First-principles data

With r2SCAN meta-GGA, we obtain for Mg4Cu2Zn (space group #166) a Bader volume averaged over Mg sites of 7.3 Å3, a Bader volume averaged over Cu sites of 34.3 Å3 and a Bader volume averaged over Zn sites of 24.9 Å3.

With r2SCAN meta-GGA, we obtain for ZnIn3Ga3Ge2 (space group #189) a Bader volume averaged over Zn sites of 17.0 Å3, a Bader volume averaged over In sites of 22.6 Å3, a Bader volume averaged over Ga sites of 18.9 Å3 and a Bader volume averaged over Ge sites of 22.6 Å3.

Calculations on Ca2Ti6O11N2 (space group #8) with r2SCAN meta-GGA yield a Bader volume averaged over Ca sites of 13.4 Å3, a Bader volume averaged over Ti sites of 7.1 Å3, a Bader volume averaged over O sites of 14.3 Å3 and a Bader volume averaged over N sites of 13.7 Å3.

Calculations on Ca4Ag3F12 (space group #204) with r2SCAN meta-GGA yield a Bader volume averaged over Ag sites of 18.9 Å3, a Bader volume averaged over Ca sites of 11.7 Å3 and a Bader volume averaged over F sites of 15.8 Å3.

With r2SCAN meta-GGA, we obtain for YNb2Si2 (space group #139) a Bader volume averaged over Y sites of 15.4 Å3, a Bader volume averaged over Nb sites of 17.3 Å3 and a Bader volume averaged over Si sites of 22.1 Å3.

With r2SCAN meta-GGA, we obtain for AgAuNb2S4 (space group #164) a Bader volume averaged over Ag sites of 22.5 Å3, a Bader volume averaged over Au sites of 23.3 Å3, a Bader volume averaged over Nb sites of 13.2 Å3 and a Bader volume averaged over S sites of 19.9 Å3.

Calculations on Ba3SrGa3 (space group #194) with r2SCAN meta-GGA yield a Bader volume averaged over Ba sites of 33.0 Å3, a Bader volume averaged over Sr sites of 26.4 Å3 and a Bader volume averaged over Ga sites of 39.2 Å3.

With r2SCAN meta-GGA, we obtain for NaIrF6 (space group C2/m) a Bader volume averaged over Na sites of 8.3 Å3, a Bader volume averaged over Ir sites of 11.0 Å3 and a Bader volume averaged over F sites of 16.4 Å3.

With r²SCAN+rVV10, we obtain for K4Np3VTe8 (space group #166) a Bader volume averaged over K sites of 22.4 Å3, a Bader volume averaged over Np sites of 23.5 Å3, a Bader volume averaged over V sites of 14.8 Å3 and a Bader volume averaged over Te sites of 48.0 Å3.

With r2SCAN meta-GGA, we obtain for Mg8Ga2Sn (space group #12) a Bader volume averaged over Mg sites of 9.3 Å3, a Bader volume averaged over Ga sites of 51.4 Å3 and a Bader volume averaged over Sn sites of 56.7 Å3.

With r2SCAN meta-GGA, we obtain for Ba2CaPt4Sn3 (space group #115) a Bader volume averaged over Ba sites of 26.3 Å3, a Bader volume averaged over Ca sites of 13.6 Å3, a Bader volume averaged over Pt sites of 28.8 Å3 and a Bader volume averaged over Sn sites of 22.7 Å3.

With r2SCAN meta-GGA, we obtain for Ta3W2Pd (space group #123) a Bader volume averaged over Ta sites of 14.7 Å3, a Bader volume averaged over W sites of 18.7 Å3 and a Bader volume averaged over Pd sites of 19.1 Å3.

With r²SCAN+rVV10, we obtain for Cs7NbIn3As5 (space group #2) a Bader volume averaged over Cs sites of 40.9 Å3, a Bader volume averaged over Nb sites of 16.6 Å3, a Bader volume averaged over In sites of 37.2 Å3 and a Bader volume averaged over As sites of 40.8 Å3.

With r²SCAN+U, we obtain for Ti3O5 (space group #36) a Bader volume averaged over Ti sites of 7.9 Å3 and a Bader volume averaged over O sites of 14.2 Å3.

Calculations on VCr2C (space group Cmcm) with r2SCAN meta-GGA yield a Bader volume averaged over V sites of 9.6 Å3, a Bader volume averaged over Cr sites of 10.2 Å3 and a Bader volume averaged over C sites of 9.5 Å3.

With r2SCAN meta-GGA, we obtain for Mg3NiRh2Sn3 (space group #189) a Bader volume averaged over Mg sites of 5.9 Å3, a Bader volume averaged over Ni sites of 16.8 Å3, a Bader volume averaged over Rh sites of 26.6 Å3 and a Bader volume averaged over Sn sites of 23.4 Å3.

With r2SCAN meta-GGA, we obtain for Sr2ScAlS5 (space group #36) a Bader volume averaged over Sr sites of 18.5 Å3, a Bader volume averaged over Sc sites of 10.3 Å3, a Bader volume averaged over Al sites of 5.2 Å3 and a Bader volume averaged over S sites of 30.7 Å3.

With r2SCAN meta-GGA, we obtain for ZrPt3 (space group #194) a Bader volume averaged over Zr sites of 11.6 Å3 and a Bader volume averaged over Pt sites of 17.9 Å3.

Calculations on Ti2Pd2InGa (space group #187) with r2SCAN meta-GGA yield a Bader volume averaged over Ti sites of 11.5 Å3, a Bader volume averaged over Pd sites of 20.5 Å3, a Bader volume averaged over In sites of 18.1 Å3 and a Bader volume averaged over Ga sites of 15.9 Å3.

Calculations on Sr2Cu5Au12 (space group R-3m) with r2SCAN meta-GGA yield a Bader volume averaged over Sr sites of 18.2 Å3, a Bader volume averaged over Cu sites of 12.4 Å3 and a Bader volume averaged over Au sites of 20.7 Å3.

With r2SCAN meta-GGA, we obtain for Rb3Mg2SnF9 (space group #164) a Bader volume averaged over Rb sites of 23.4 Å3, a Bader volume averaged over Mg sites of 4.6 Å3, a Bader volume averaged over Sn sites of 17.8 Å3 and a Bader volume averaged over F sites of 14.9 Å3.

With r2SCAN meta-GGA, we obtain for PdPt2AuO6 (space group #65) a Bader volume averaged over Pd sites of 15.7 Å3, a Bader volume averaged over Pt sites of 12.9 Å3, a Bader volume averaged over Au sites of 16.5 Å3 and a Bader volume averaged over O sites of 9.9 Å3.

With r²SCAN+rVV10, we obtain for CsBBr4 (space group #63) a Bader volume averaged over Cs sites of 39.0 Å3, a Bader volume averaged over B sites of 4.4 Å3 and a Bader volume averaged over Br sites of 40.0 Å3.

Calculations on VNi9Sb2 (space group P4/mmm) with r2SCAN meta-GGA yield a Bader volume averaged over V sites of 9.2 Å3, a Bader volume averaged over Ni sites of 11.4 Å3 and a Bader volume averaged over Sb sites of 16.4 Å3.

With r²SCAN+rVV10, we obtain for LaPdBi (space group F-43m) a Bader volume averaged over La sites of 23.0 Å3, a Bader volume averaged over Pd sites of 23.5 Å3 and a Bader volume averaged over Bi sites of 35.2 Å3.

Calculations on KCu2AsBr6 (space group #148) with r²SCAN+rVV10 yield a Bader volume averaged over K sites of 21.4 Å3, a Bader volume averaged over Cu sites of 18.3 Å3, a Bader volume averaged over As sites of 16.4 Å3 and a Bader volume averaged over Br sites of 36.9 Å3.

Calculations on BaCo2Al3 (space group #63) with r2SCAN meta-GGA yield a Bader volume averaged over Ba sites of 25.5 Å3, a Bader volume averaged over Co sites of 22.4 Å3 and a Bader volume averaged over Al sites of 13.1 Å3.

Calculations on Ti5Ge2As2 (space group Cmce) with r2SCAN meta-GGA yield a Bader volume averaged over Ti sites of 11.0 Å3, a Bader volume averaged over Ge sites of 21.2 Å3 and a Bader volume averaged over As sites of 24.2 Å3.

Calculations on NaSr2LaSe4 (space group #10) with r²SCAN+rVV10 yield a Bader volume averaged over Na sites of 9.8 Å3, a Bader volume averaged over Sr sites of 19.4 Å3, a Bader volume averaged over La sites of 22.3 Å3 and a Bader volume averaged over Se sites of 40.6 Å3.

With r²SCAN+rVV10, we obtain for Cs3PmTm2S6 (space group #12) a Bader volume averaged over Cs sites of 34.8 Å3, a Bader volume averaged over Pm sites of 18.5 Å3, a Bader volume averaged over Tm sites of 14.7 Å3 and a Bader volume averaged over S sites of 31.7 Å3.

With r2SCAN meta-GGA, we obtain for SrLaGe4 (space group #119) a Bader volume averaged over Sr sites of 19.8 Å3, a Bader volume averaged over La sites of 24.6 Å3 and a Bader volume averaged over Ge sites of 26.0 Å3.

Calculations on C16H15Br3S2 (space group #2) with r²SCAN+rVV10 yield a Bader volume averaged over C sites of 9.4 Å3, a Bader volume averaged over H sites of 6.9 Å3, a Bader volume averaged over S sites of 24.4 Å3 and a Bader volume averaged over Br sites of 36.0 Å3.